crystal, symmetry, case, method, remark, result, measured
tetragonal MoZnSr₂O₆, -, -, r²SCAN+D3(BJ), -, ΔH_f -2.6 eV/atom, -
Ti₃NbO₈, Immm, under biaxial strain of -0.5% in the (001) plane, PBEsol, -, unit cell dimension a 5.899 Å; cell parameter along the b axis 6.526 Å; lattice parameter c 6.621 Å; crystallographic density D_x 4.749 g cm⁻³; mean nearest-neighbour (NN) spacing 1.959 Å; smallest first-neighbour distance of titanium 1.937 Å, -
ordered Sn₀.₂₅Ge₀.₃₇₅Si₀.₃₇₅, P3m1, -, PET-OMAD-S (machine-learned potential), -, ΔH_f 0.1 eV/atom, -
Cr₃ZrN₄, Cmmm, at 9 GPa, PBE, -, atomic volume 10 Å³ per atom, -
CdPTe₃, C2/m, under biaxial strain of +3.6% in the (001) plane, PET-OMAD-S+D3(BJ) (machine-learned potential), -, atomic volume 29 Å³ per atom, -
RuSnBa₂O₆, C2/m, -, PBEsol, doubtful: it includes the strain energy of another functional's geometry, ΔH_f -1.9 eV/atom, -
Hf₈C₅, R3̄m, -, SevenNet-l3i5 (machine-learned potential), -, atomic volume 16 Å³ per atom, -
ZnPd₂Li, Fm3̄m, -, PBE, -, DOS near E_F (about ±0.2 eV) 0.179 states/eV per atom; average v_F 10.18 10⁵ m/s; orientationally averaged unscreened plasma frequency 6.107 eV; orientation-averaged ρλ product 13.99 10⁻¹⁶ Ω m², -
Al₂GaSc₃N₆, Amm2, under biaxial strain of -1.2% in the (100) plane, r2SCAN, -, unit cell dimension a 4.475 Å; cell parameter along the b axis 3.423 Å; lattice parameter c 18.32 Å; crystallographic density D_x 4.054 g cm⁻³; mean nearest-neighbour (NN) spacing 1.953 Å; smallest first-neighbour distance of scandium 2.026 Å, -
MgZnO2, P3m1, "+1.5% biaxial strain in the (0001) plane, other dimensions held", rigid-ion Morse (force field), -, total energy per atom referenced to zero strain 5.112 meV/atom; average in-plane stress (tensile positive) 4.425 GPa, -
GaBAsP, R3m, +1.5% strain applied along the [11̄00] axis, rev-vdW-DF2, -, atomic volume 17 Å³ per atom, -
α-AlLiO₂, R3̄m, -, PBE, -, unit cell dimension a 2.825 Å; lattice parameter c 14.34 Å; crystallographic density D_x 3.314 g cm⁻³; mean nearest-neighbour (NN) spacing 1.977 Å; smallest first-neighbour distance of aluminum 1.929 Å; distance from aluminum to the furthest atom in its first coordination sphere 1.929 Å, "a = 2.799, c = 14.18 Å (α), density 3.41 g/cm³ (α)"